magnesia (space group Fm-3m), scandium–fluorine complex (Sc_Mg–F_O), charge 0, spin 1, about Cs symmetry, nucleus: O with 5 Mg at 2.02 to 2.14 Å and 1 Sc at 2.19 Å, 2.19 Å from the atom with the most spin, mean of 2 alike by DD-PBE0 on HSE06 geometries (remark: the ground state is unsure) → isotropic hyperfine interaction with the oxygen-17 nucleus -24.2 MHz, A_dip(¹⁷O) (A∥ = A_iso + 2A_dip) -3.16 MHz, quadrupolar coupling constant χ of oxygen-17 -0.93 MHz, atomic spin population (Voronoi partitioning) 0.061 electrons
bixbyite yttrium(III) oxide, nitrogen–nitrogen complex (N_O–N_O), charge +1, spin 1/2, about C2 symmetry, nucleus: O with 4 Y at 2.23 to 2.35 Å, 3.52 Å from the atom with the most spin, mean of 2 alike by HSE → isotropic hyperfine interaction with the oxygen-17 nucleus -0.27 MHz, A_dip(¹⁷O) (A∥ = A_iso + 2A_dip) -0.26 MHz, quadrupolar coupling constant χ of oxygen-17 0.78 MHz, η 0.21, atomic spin population (Voronoi partitioning) 0.002 electrons, p-orbital spin population in the atom's PAW sphere 0.001 electrons
sapphire (aluminium oxide), interstitial silver (Ag_i), charge +2, spin 1/2, about Ci symmetry, nucleus: O with 4 Al at 1.84 to 1.98 Å, 4.63 Å from the atom with the most spin, mean of 2 alike by PBEsol on HSE06 geometries → isotropic hyperfine interaction with the oxygen-17 nucleus -2.09 MHz, A_dip(¹⁷O) (A∥ = A_iso + 2A_dip) -1.44 MHz, quadrupolar coupling constant χ of oxygen-17 2.18 MHz, atomic spin population (Voronoi partitioning) 0.008 electrons
m-hafnium dioxide, nitrogen–niobium complex (N_i–Nb_Hf), charge +1, spin 1/2, about C1 symmetry, nucleus: O with 2 Hf at 2.06 Å and 1 Nb at 2.10 Å, 2.6 Å from the atom with the most spin by HSE (remark: this charge is never the stable one) → isotropic hyperfine interaction with the oxygen-17 nucleus -7.66 MHz, A_dip(¹⁷O) (A∥ = A_iso + 2A_dip) -4.65 MHz, quadrupolar coupling constant χ of oxygen-17 -1.63 MHz, η 0.85, atomic spin population (Voronoi partitioning) 0.025 electrons, s-orbital spin population in the atom's PAW sphere 0.001 electrons
Si2N2O (space group Cmc21), Cr on Si's site, charge 0, spin 1, about C1 symmetry, nucleus: O with 1 Si at 1.63 Å and 1 Cr at 1.73 Å, 1.73 Å from the atom with the most spin by DD-PBE0 on HSE06 geometries → isotropic hyperfine interaction with the oxygen-17 nucleus 4.04 MHz, A_dip(¹⁷O) (A∥ = A_iso + 2A_dip) 2.20 MHz, quadrupolar coupling constant χ of oxygen-17 -3.68 MHz, atomic spin population (Voronoi partitioning) 0.013 electrons
zircon-type hafnium orthosilicate, nickel-on-hafnium substitution (Ni_Hf), charge -1, spin 3/2, about Cs symmetry, nucleus: O with 1 Si at 1.62 Å and 1 Hf at 2.09 Å, 2.35 Å from the atom with the most spin by PBEsol on HSE06 geometries → isotropic hyperfine interaction with the oxygen-17 nucleus -12.6 MHz, A_dip(¹⁷O) (A∥ = A_iso + 2A_dip) -8.55 MHz, quadrupolar coupling constant χ of oxygen-17 3.63 MHz, atomic spin population (Voronoi partitioning) 0.154 electrons
rutile GeO2 (space group P42/mnm), As on Ge's site next to As on Ge's site, charge +1, spin 1/2, about C2v symmetry, nucleus: O with 3 Ge at 1.87 to 1.90 Å, 4.34 Å from the atom with the most spin, mean of 2 alike by HSE (remark: this charge is never the stable one) → isotropic hyperfine interaction with the oxygen-17 nucleus -18.3 MHz, A_dip(¹⁷O) (A∥ = A_iso + 2A_dip) -1.34 MHz, quadrupolar coupling constant χ of oxygen-17 8.04 MHz, η 0.07, atomic spin population (Voronoi partitioning) 0.009 electrons, s-orbital spin population in the atom's PAW sphere 0.002 electrons
monoclinic gallia, vacancy–calcium complex (V_O–Ca_Ga), charge +3, spin 1, on the Ga site with 4 O at a mean 1.84 Å and the O site with 3 Ga at a mean 1.91 Å, about C1 symmetry, nucleus: O with 3 Ga at 1.85 to 1.98 Å, 2.59 Å from the atom with the most spin by HSE → isotropic hyperfine interaction with the oxygen-17 nucleus -12.0 MHz, A_dip(¹⁷O) (A∥ = A_iso + 2A_dip) -9.24 MHz, quadrupolar coupling constant χ of oxygen-17 3.84 MHz, η 0.07, atomic spin population (Voronoi partitioning) 0.104 electrons, s-orbital spin population in the atom's PAW sphere 0.004 electrons
hexagonal lanthanum(III) oxide, oxygen–silicon complex (O_i–Si_La), charge 0, spin 1/2, about C1 symmetry, nucleus: O with 1 O at 2.20 Å and 5 La at 2.49 to 2.84 Å, with the most spin by PBEsol on HSE06 geometries (remark: this charge is never the stable one) → isotropic hyperfine interaction with the oxygen-17 nucleus -60.4 MHz, A_dip(¹⁷O) (A∥ = A_iso + 2A_dip) -69.6 MHz, quadrupolar coupling constant χ of oxygen-17 -6.87 MHz, atomic spin population (Voronoi partitioning) 0.470 electrons
rutile titania, vacancy–gallium complex (V_O–Ga_Ti), charge +2, spin 1/2, about C1 symmetry, nucleus: O with 1 Ga at 2.02 Å and 2 Ti at 2.14 to 2.18 Å, with the most spin by PBEsol on HSE06 geometries → isotropic hyperfine interaction with the oxygen-17 nucleus -22.5 MHz, A_dip(¹⁷O) (A∥ = A_iso + 2A_dip) -82.3 MHz, quadrupolar coupling constant χ of oxygen-17 -6.52 MHz, atomic spin population (Voronoi partitioning) 0.571 electrons
monoclinic ZrO2 (space group P21/c), Si on Zr's site next to a vacancy of O, charge +1, spin 1/2, on the O site with 3 Zr at a mean 2.09 Å, about C1 symmetry, nucleus: O with 4 Zr at 2.12 to 2.34 Å, 2.12 Å from the atom with the most spin by r2SCAN on HSE06 geometries (remark: this charge is never the stable one; in a test radical the isotropic part was over 25% off the all-electron value) → isotropic hyperfine interaction with the oxygen-17 nucleus -9.75 MHz, A_dip(¹⁷O) (A∥ = A_iso + 2A_dip) -1.79 MHz
B4 zinc(II) oxide, iridium-on-zinc substitution (Ir_Zn), charge 0, spin 3/2, about C3v symmetry, nucleus: O with 3 Zn at 1.96 to 1.97 Å and 1 Ir at 2.13 Å, 2.13 Å from the atom with the most spin by PBEsol on HSE06 geometries → isotropic hyperfine interaction with the oxygen-17 nucleus -15.0 MHz, A_dip(¹⁷O) (A∥ = A_iso + 2A_dip) -3.19 MHz, quadrupolar coupling constant χ of oxygen-17 -1.84 MHz, atomic spin population (Voronoi partitioning) 0.155 electrons
4H-silicon carbide, oxygen–beryllium complex (O_i–Be_Si), 4H polytype, charge -1, spin 1/2, on the quasi-cubic site of Si, about Cs symmetry, nucleus: O with 1 C at 1.36 Å, 1 Si at 1.67 Å and 1 Be at 1.78 Å, part of the defect, 1.36 Å from the atom with the most spin by r2SCAN on HSE06 geometries (remark: in a test radical the isotropic part was over 25% off the all-electron value) → isotropic hyperfine interaction with the oxygen-17 nucleus -24.4 MHz, A_dip(¹⁷O) (A∥ = A_iso + 2A_dip) -15.9 MHz
HZO (space group Pc), tantalum–fluorine complex (Ta_Hf–F_O), polar orthorhombic phase, Hf and Zr in alternate (001) planes, charge -1, spin 1/2, on the O site with 2 Hf and 2 Zr at a mean 2.19 Å, about C1 symmetry, nucleus: O with 1 Hf at 2.09 Å, 1 Ta at 2.09 Å and 1 Zr at 2.13 Å, 2.09 Å from the atom with the most spin by HSE (remark: this charge is never the stable one) → isotropic hyperfine interaction with the oxygen-17 nucleus -9.24 MHz, A_dip(¹⁷O) (A∥ = A_iso + 2A_dip) -5.91 MHz, quadrupolar coupling constant χ of oxygen-17 2.56 MHz, η 0.69, atomic spin population (Voronoi partitioning) 0.067 electrons, s-orbital spin population in the atom's PAW sphere 0.001 electrons
alpha-quartz silicon dioxide (space group P3_221), technetium-on-silicon substitution (Tc_Si), charge -1, spin 2, about C2 symmetry, nucleus: O with 1 Si at 1.57 Å and 1 Tc at 1.93 Å, 1.93 Å from the atom with the most spin, mean of 2 alike by PBEsol on HSE06 geometries → isotropic hyperfine interaction with the oxygen-17 nucleus -6.41 MHz, A_dip(¹⁷O) (A∥ = A_iso + 2A_dip) 2.25 MHz, quadrupolar coupling constant χ of oxygen-17 -3.39 MHz, atomic spin population (Voronoi partitioning) 0.181 electrons
rutile stannic oxide, rhodium-on-tin substitution (Rh_Sn), charge 0, spin 1/2, about D2h symmetry, nucleus: O with 1 Rh at 2.01 Å and 2 Sn at 2.06 to 2.07 Å, 2.01 Å from the atom with the most spin, mean of 4 alike by PBEsol on HSE06 geometries → isotropic hyperfine interaction with the oxygen-17 nucleus -1.66 MHz, A_dip(¹⁷O) (A∥ = A_iso + 2A_dip) -6.60 MHz, quadrupolar coupling constant χ of oxygen-17 7.14 MHz, atomic spin population (Voronoi partitioning) 0.038 electrons